Calculated properties

An O atom (bonded to 2 In and 1 Ga; 3.38 Å from the defect) at an O vacancy holding two H (charge 0; as two H on metals; the missing O was bonded to 3 In and 1 Ga; nearest metals Ga at 1.9 Å, In at 2.3 Å, In at 2.4 Å, In at 2.8 Å and In at 3.6 Å) in a-InGaZnO$_4$ (low density, 5.53 g/cc) was studied in DFT-r2SCAN (remark: such values missed their lab check; a learned potential made the glass; includes a lasting rearrangement of the glass), where its ¹⁷O quadrupole coupling constant (C_Q) equals 5.08 MHz and its asymmetry parameter of the nuclear quadrupole interaction equals 0.69.